Simulation summary

formula, symmetry, system, method, remark, initial-state Cd 3d binding-energy shift from the perfect crystal (one atom 1.4 Å from the defect's centre) [eV], initial-state Te 3d binding-energy shift from the perfect crystal (mean over 2 atoms 3.2 Å from the defect's centre) [eV], initial-state Cd 3d binding-energy shift from the perfect crystal (mean over 2 atoms 3.8 Å from the defect's centre) [eV], initial-state Cd 3d binding-energy shift from the perfect crystal (one atom 3.9 Å from the defect's centre) [eV], initial-state Cd 3d binding-energy shift from the perfect crystal (mean over 2 atoms 4.4 Å from the defect's centre) [eV], initial-state Cd 3d binding-energy shift from the perfect crystal (mean over 2 atoms 5.1 Å from the defect's centre) [eV]
zinc-blende cadmium telluride, "F-43m, No. 216", "tellurium divacancy, charge state 0", DFT (r2SCAN), "such values missed their lab check, which had only other elements", -0.19, -0.14, -0.20, -0.14, 0.35, -0.10